Simulation summary

r2SCAN run on Y5BiSc2O12 [P1] finished: ΔE_f = -3.6 eV/atom
r2SCAN run on Zr4PtAg [P4/mmm, No. 123] finished: ΔE_f = -0.4 eV/atom
BEEF-vdW run on ScAgTe2 [P-421m, No. 113] (remark: doubtful: it includes the strain energy of another functional's geometry) finished: ΔE_f = -0.8 eV/atom
PET-OMat-S (machine-learned potential) run on BeCd2ZnS4 [R3m] finished: ΔE_f = -0.7 eV/atom